At the HSE06+D3 level, PbSb3OSe4F [C2/m, no. 12] shows a cell volume per atom of 23 Å3/atom.
At the r2SCAN+rVV10 level, LiSc4Ru3Rh3Sb4 [P-43m, no. 215] shows a cell volume per atom of 17 Å3/atom.
According to r2SCAN+rVV10, RbTlSe [R3m] has a cell volume per atom of 36 Å3/atom.
At the r²SCAN level, Mg4PdAu3 [Im-3m, no. 229] shows a cell volume per atom of 17 Å3/atom.
According to r²SCAN, CeAlBO5 [C2/c, no. 15] has a cell volume per atom of 10 Å3/atom.
According to r²SCAN, Mg5Al6O14 [P2/m, no. 10] has a cell volume per atom of 9 Å3/atom.
According to r²SCAN, Ta4O7F5 [C2/m, no. 12] has a cell volume per atom of 15 Å3/atom.
According to r2SCAN+rVV10, PbS2 [C2/c, no. 15] has a cell volume per atom of 25 Å3/atom.
According to r²SCAN, Be2NbN3 [Cc, no. 9] has a cell volume per atom of 10 Å3/atom.
According to r²SCAN, LuBiO4 [Cmmm, no. 65] has a cell volume per atom of 14 Å3/atom.
At the r2SCAN+rVV10 level, wurtzstannite Ag2ZnSnS4 shows a cell volume per atom of 23 Å3/atom.
According to r2SCAN+rVV10, Ag2HgAl2 [I4/mmm, no. 139] has a cell volume per atom of 17 Å3/atom.
According to r2SCANh, Ag2AuSn5P6 [I-42m, no. 121] has a cell volume per atom of 23 Å3/atom.
According to r²SCAN, KLaAlNbO6 [F-43m] has a cell volume per atom of 12 Å3/atom.
According to PBEsol, CoNiP4 [P2_12_12, no. 18] has a cell volume per atom of 13 Å3/atom.
According to B3LYP, Li2Ti3Pd2AgInAl2 [Imm2, no. 44] has a cell volume per atom of 16 Å3/atom.